r2SCAN with HSE06 band edges run on Al4C2SeS (I-4, tetragonal), point defect Ho(Al) (remark: 4f levels left out) finished: (2+/+) CTL above the VBM = 0.18 eV, (2+/+) CTL below the CBM = 2.11 eV, (+/0) CTL above the VBM = 0.84 eV, (+/0) CTL below the CBM = 1.45 eV
r2SCAN+U run on Fe2BP3O12 (P63/m, hexagonal), (0001) surface plane, outermost layer Fe, subsurface 3 O finished: surface energy γ = 0.84 J/m²
HSE06 run on RbSbO2 (C2/c), (010) surface, ending in Rb over Sb, from the bulk band edges finished: electron affinity χ = 1.05 eV
r2SCAN+rVV10 run on Co3RhTe8 (C2/m, monoclinic) finished: min. interlayer contact length = 3.51 Å
r2SCAN+rVV10 run on TiSn(PO4)2 (P21/m) finished: P–O nearest-neighbor distance = 1.48 Å, Ti–O nearest-neighbor distance = 1.86 Å, Sn–O nearest-neighbor distance = 2.12 Å
r2SCAN+rVV10 with HSE06 band edges run on Sr3Al2As4 (C2/c), As on Al's site finished: (−/2−) CTL above the VBM = 1.30 eV, (−/2−) CTL below the CBM = 0.48 eV
r2SCAN run on Y2Be2GeO7 (P-421m, tetragonal), (101) surface plane, outermost layer Y, subsurface O finished: occupied surface-state energy relative to the VBM = 0.75 eV, onset of empty surface states below the bulk CB edge = 0.11 eV, mean of the two principal surface stresses (tension positive) = -0.2 N/m
r2SCAN+rVV10 with HSE06 band edges run on Rb2K2OI2 (I4/mmm), Ho on K's site (remark: further charges may be stable) finished: 300 K emission peak width (FWHM) for capture of a VBM hole by the +1 charge state = 0.46 eV
r2SCAN with HSE06 band edges run on Mg2ZnS3 (Cc, monoclinic), point defect V(Zn), at the defect's most favorable μ limit (remark: further charges may be stable) finished: energy of defect formation with the Fermi level at the gap centre = 1.92 eV
r2SCAN with HSE06 band edges run on NaAu(IO3)4 (P1, triclinic), point defect Na(Au) (remark: further charges may be stable) finished: ZPL (e⁻ capture at q = -1) = 1.81 eV, Franck–Condon relaxation energy on electron trapping by the -1 charge state = 1.56 eV, mean phonon energy ħω for electron capture at q = -1 = 56 meV, classical barrier for electron capture by multiphonon emission at a center of charge -1 = 0.01 eV
HSE06 run on ScSb3Te6 (R-3m), Sc vacancy (remark: further charges may be stable) finished: (+/3−) CTL above the VBM = 0.32 eV, (+/3−) CTL below the CBM = 0.70 eV
r2SCAN run on Ba2ScO4 (I4/mmm, tetragonal), (001) surface plane, outermost layer O, subsurface Ba finished: mean of the two principal surface stresses (tension positive) = 1.4 N/m